DFT results

formula	case	theory	remark	Rh 3d5/2 core-electron binding energy (CEBE) from E_F on a scale anchored to one measured line [eV]	Rh 3d5/2 BE shift from the substrate signal [eV]	initial-state Rh 3d5/2 chemical shift referenced to the substrate signal [eV]	final-state component of the Rh 3d5/2 CLS (referenced to the substrate line) [eV]
bare Rh(111) slab	surface Rh atom (bonded to 9 Rh, and to Cl of the adsorbate; level with the adsorbate-free surface's top heavy atom; one of 3 alike) beside the adsorbed product of the step AlCl3 → AlCl2* + Cl*, coverage 1.01 per nm²	r2SCAN ΔSCF on r2SCAN+rVV10 geometries	its lab check passed, but had no case like this; the product may have lower forms	306.90	-0.32	-0.38	0.06